transition-state theory on r2SCAN+rVV10 gives the reaction [C4H9S]* + Ru(dmbd)(CO)3 → [C4H9S]Ru(dmbd)(CO)2* + CO (Ru(dmbd)(CO)3 = tricarbonyl(2,3-dimethylbutadiene)ruthenium) at a full inhibitor layer of butanethiol (bound by BuSH → C4H9S* + ½ H2; 5.6 per nm²), less one molecule per cell, on clean TiN (100) facet (surface cell area 1.78 nm², p = 10 Pa) (remark: not checked against measurements; a spectator ligand has slipped on or left its metal; from a constrained structure, not a true saddle; the reference layer relaxed to a lower form; with estimated vibrations) a log10 kr (reverse reaction, kr in s⁻¹) at 250 °C of 10.2.